Simulation summary

## amorphous In-Ga-Zn-O (In:Ga:Zn = 2:1:1), In atom (bonded to 5 O at 2.02 to 2.22 Å), defect-free, quenched sample 4
LAK on r²SCAN geometries results
remark: such values missed their lab check, which had only other elements; a learned potential made the glass; the sign means little, as η is near 1
quadrupole coupling C_Q of ¹¹⁵In: 183 MHz

## amorphous In-Ga-Zn-O (In:Ga:Zn = 10:1:1), In atom (with a share of the trapped electrons; neighbours O at 2.05, 2.15 and 2.28 Å; nearest metal In at 2.88 Å; 1.3 Å from the defect) at an O vacancy (charge 0; the missing O was bonded to 3 In; nearest metals In at 1.3 Å, In at 1.9 Å, In at 2.5 Å, In at 3.6 Å and In at 3.6 Å)
LAK on r²SCAN geometries results
remark: such values missed their lab check, which had only other elements; a learned potential made the glass; includes a lasting rearrangement of the glass
quadrupole coupling C_Q of ¹¹⁵In: 308 MHz
field-gradient asymmetry η: 0.35

## amorphous In-Ga-Zn-O (In:Ga:Zn = 5:1:3), In atom (bonded to 5 O; 4.00 Å from the defect) at an O vacancy holding one H (charge +1; as H on metal; the missing O was bonded to 2 In and 2 Zn; nearest metals Zn at 1.7 Å, In at 2.5 Å, In at 2.7 Å, Zn at 2.8 Å and Ga at 3.1 Å)
LAK on r²SCAN geometries results
remark: such values missed their lab check, which had only other elements; a learned potential made the glass; includes a lasting rearrangement of the glass
quadrupole coupling C_Q of ¹¹⁵In: 118 MHz

## InGaZnO₄ (amorphous, quench rate = 270 K/ps), In atom (with a share of the trapped electrons; neighbours O at 2.05, 2.21, 2.23, 2.26 and 2.39 Å; nearest metal In at 2.83 Å; 3.67 Å from the defect) at interstitial H (charge -1; as a hydroxyl; nearest metals Ga at 2.5 Å, In at 2.7 Å, Zn at 3.0 Å, In at 3.4 Å and In at 3.5 Å)
r²SCAN results
remark: such values missed their lab check, which had only other elements; a learned potential made the glass; it may ionize in a larger cell; metals trap two of the electrons, and in HSE06 such forms are almost never as stable as charge +1
quadrupole coupling C_Q of ¹¹⁵In: -247 MHz
field-gradient asymmetry η: 0.27

## amorphous In-Ga-Zn-O (In:Ga:Zn = 5:1:6), In atom (bonded to 5 O; 3.82 Å from the defect) at an O vacancy holding one H (charge -1; as H on metal; the missing O was bonded to 2 In and 2 Zn; nearest metals In at 1.6 Å, In at 1.9 Å, In at 2.5 Å, Zn at 2.5 Å and Zn at 2.8 Å)
r²SCAN results
remark: such values missed their lab check, which had only other elements; a learned potential made the glass; it may ionize in a larger cell; metals trap two of the electrons, and in HSE06 such forms are almost never as stable as charge +1; includes a lasting rearrangement of the glass
quadrupole coupling C_Q of ¹¹⁵In: 234 MHz
field-gradient asymmetry η: 0.80

## amorphous In-Ga-Zn-O (In:Ga:Zn = 4:1:1), In atom (bonded to 5 O; to 4 O without the defect; 3.71 Å from the defect) at an O vacancy holding two H (charge 0; as two H on metals; the missing O was bonded to 4 In; nearest metals In at 2.2 Å, In at 2.2 Å, In at 2.2 Å, In at 2.3 Å and In at 3.7 Å)
r²SCAN results
remark: such values missed their lab check, which had only other elements; a learned potential made the glass; includes a lasting rearrangement of the glass
quadrupole coupling C_Q of ¹¹⁵In: 255 MHz
field-gradient asymmetry η: 0.63

## amorphous In-Ga-Zn oxide (In:Ga:Zn = 2:2:1), In atom (bonded to 6 O at 2.01 to 2.57 Å), defect-free, quenched sample 7
HSE06 on r²SCAN geometries results
remark: such values missed their lab check, which had only other elements; a learned potential made the glass
quadrupole coupling C_Q of ¹¹⁵In: -398 MHz

## amorphous-phase In₂O₃, In atom (bonded to 6 O; 3.74 Å from the defect) at interstitial H (charge -1; as H on metal; nearest metals In at 1.9 Å, In at 2.0 Å, In at 2.8 Å, In at 2.8 Å and In at 3.3 Å)
HSE06 on r²SCAN geometries results
remark: such values missed their lab check, which had only other elements; a learned potential made the glass; usually not the lowest form at this charge; the sign means little, as η is near 1
quadrupole coupling C_Q of ¹¹⁵In: -271 MHz

## amorphous In-Ga-Zn-O (In:Ga:Zn = 2:1:3), In atom (bonded to 5 O; to 6 O without the defect; 3.71 Å from the defect) at an O vacancy holding one H (charge +1; as H on metal; the missing O was bonded to 1 In and 2 Zn; nearest metals Zn at 2.0 Å, Zn at 2.2 Å, In at 2.5 Å, Zn at 3.0 Å and In at 3.1 Å)
r²SCAN results
remark: such values missed their lab check, which had only other elements; a learned potential made the glass
quadrupole coupling C_Q of ¹¹⁵In: -183 MHz
field-gradient asymmetry η: 0.86

## amorphous In-Zn oxide (In:Zn = 1:1), In atom (bonded to 6 O; to 5 O without the defect; 2.91 Å from the defect) at interstitial H (charge +1; as a hydroxyl; nearest metals In at 2.5 Å, In at 2.6 Å, In at 2.9 Å, In at 3.2 Å and Zn at 3.2 Å)
r²SCAN results
remark: such values missed their lab check, which had only other elements; a learned potential made the glass; includes a lasting rearrangement of the glass
quadrupole coupling C_Q of ¹¹⁵In: -239 MHz
field-gradient asymmetry η: 0.48

## amorphous In-Zn-O with In:Zn = 5:1, In atom (bonded to 5 O; 3.11 Å from the defect) at interstitial H (charge -1; as H on metal; nearest metals In at 1.8 Å, In at 2.6 Å, In at 2.7 Å, In at 3.0 Å and In at 3.1 Å)
r²SCAN results
remark: such values missed their lab check, which had only other elements; a learned potential made the glass; usually not the lowest form at this charge
quadrupole coupling C_Q of ¹¹⁵In: -268 MHz
field-gradient asymmetry η: 0.64

## amorphous In-Ga-O with In:Ga = 1:2, In atom (bonded to 6 O at 2.09 to 2.24 Å), defect-free, quenched sample 1
r²SCAN results
remark: such values missed their lab check, which had only other elements; a learned potential made the glass
quadrupole coupling C_Q of ¹¹⁵In: 169 MHz
field-gradient asymmetry η: 0.81

## amorphous In-Ga-O with In:Ga = 1:1, In atom (bonded to 5 O; 2.97 Å from the defect) at interstitial H (charge -1; as a hydroxyl; nearest metals In at 2.7 Å, In at 2.7 Å, Ga at 2.9 Å, In at 3.0 Å and In at 3.0 Å)
LAK on r²SCAN geometries results
remark: such values missed their lab check, which had only other elements; a learned potential made the glass; metals trap two of the electrons, and in HSE06 such forms are almost never as stable as charge +1
quadrupole coupling C_Q of ¹¹⁵In: 286 MHz

## amorphous In-Ga-Zn oxide (In:Ga:Zn = 3:1:1), In atom (bonded to 5 O at 2.03 to 2.31 Å), defect-free, quenched sample 1
r²SCAN with semicore states results
remark: such values missed their lab check, which had only other elements; a learned potential made the glass
quadrupole coupling C_Q of ¹¹⁵In: -245 MHz

## amorphous In-Ga-Zn-O (In:Ga:Zn = 4:2:3), In atom (bonded to 5 O; 3.16 Å from the defect) at interstitial H (charge -1; as H on metal; nearest metals Zn at 1.8 Å, In at 1.9 Å, Zn at 3.0 Å, Zn at 3.1 Å and In at 3.2 Å)
HSE06 on r²SCAN geometries results
remark: such values missed their lab check, which had only other elements; a learned potential made the glass; usually not the lowest form at this charge
quadrupole coupling C_Q of ¹¹⁵In: -238 MHz

## amorphous In-Ga-Zn-O (In:Ga:Zn = 3:1:2), In atom (bonded to 6 O at 2.05 to 2.30 Å), defect-free, quenched sample 2
LAK on r²SCAN geometries results
remark: such values missed their lab check, which had only other elements; a learned potential made the glass
quadrupole coupling C_Q of ¹¹⁵In: -237 MHz

## amorphous In-Ga-O with In:Ga = 2:1, In atom (bonded to 5 O at 2.04 to 2.24 Å), defect-free, quenched sample 1
r²SCAN results
remark: such values missed their lab check, which had only other elements; a learned potential made the glass
quadrupole coupling C_Q of ¹¹⁵In: 218 MHz
field-gradient asymmetry η: 0.58

## amorphous In-Zn oxide (In:Zn = 2:1), In atom (with a share of the trapped electrons; neighbours O at 2.08, 2.13 and 2.13 Å; nearest metal In at 2.71 Å; 3.49 Å from the defect) at interstitial H (charge -1; as a hydroxyl; nearest metals Zn at 2.2 Å, In at 2.6 Å, Zn at 2.9 Å, In at 3.1 Å and In at 3.1 Å)
HSE06 on r²SCAN geometries results
remark: such values missed their lab check, which had only other elements; a learned potential made the glass; the structure isn't a minimum in HSE06; it may ionize in a larger cell; metals trap two of the electrons, and in HSE06 such forms are almost never as stable as charge +1; includes a lasting rearrangement of the glass
quadrupole coupling C_Q of ¹¹⁵In: 136 MHz
field-gradient asymmetry η: 0.78